gaseous MoMeCl3⁻ (quartet, anion of: trichloro(methyl)molybdenum) was studied in ωB97X-D3(BJ), where its largest Cl-Mo-Cl angle equals 147 degrees. Within ωB97X-D3(BJ), gaseous Mo(tBu)Cl5 (name: (tert-butyl)pentachloromolybdenum) (remark: the neutral has a lower form) is found to have a largest Cl-Mo-Cl angle of 168 degrees. Within ωB97X-D3(BJ), gaseous MoMeCl3⁺ (doublet, cation of: trichloro(methyl)molybdenum) is found to have a largest Cl-Mo-Cl angle of 117 degrees.